compound	space group	system	functional	V/N [Å^3/atom]
HfMoCN	P3m1, No. 156	-2% biaxial strain parallel to (0001)	DFT (PBEsol)	10.6
In4As3P	P-43m	-	DFT (PBEsol)	27.4